Pt5RhSc2 (Pbam) | r2SCAN | permittivity at 633 nm (ε1): 12 | permittivity at 633 nm (ε2): 22
ZnRh2Zr (P4/mmm) | r2SCAN | states at the Fermi level: 0.15 per eV per atom
ZnAg8Mg2 (Imm2) | r2SCAN | formation energy: -0.03 eV/atom
Ag2NiMg3 (P4/mmm) | r2SCAN | states at the Fermi level per eV per atom of its element (Ni 3d): 0.73 | states at the Fermi level per eV per atom of its element (Ag 4d): 0.028